DFT results

Task: estimate the DFT-HSE06 result for Ga in place of Ge at the interface of NiGe(010) on Ge(001) (1.55×10¹⁴ per cm²) (remark: an idealized interface; the same calculation in r2SCAN failed its lab check).
Answer: energy on the substitutional site in the interior of Ge relative to the main interface site 0.80 eV, relative energy (Ge site in the 3rd Ge atomic layer vs. main interface site) 0.52 eV, solute energy relative to the main interface site (substituted for Ge, second atomic layer on the NiGe side) 0.00 eV, energy on the Ge site in the third NiGe atomic layer relative to the main interface site 0.00 eV and energy at the Ge site in bulk NiGe relative to the main interface site 0.14 eV

Q: What does DFT-r2SCAN give for Fe replacing Ga or In at the interface of In₀.₅Ga₀.₅P grown on GaAs(001) (1.56 x 10^14 cm^-2)?
A: The energy at the Ga site in bulk GaAs relative to the main interface site is 0.16 eV, the energy with respect to the principal interfacial site when replacing Ga in the eighth atomic plane of GaAs is 0.16 eV, the energy to move the impurity from the main interface site to the Ga site in the fourth atomic layer of GaAs is 0.16 eV, the solute energy relative to the main interface site (substituted for Ga, second atomic layer on the GaAs side) is 0.12 eV, the relative energy E_rel at the indium site in the 1st atomic plane of In₀.₅Ga₀.₅P (main interface site taken as zero) is 0.09 eV and the relative energy E_rel at the gallium site in the 1st atomic plane of In₀.₅Ga₀.₅P (main interface site taken as zero) is 0.00 eV.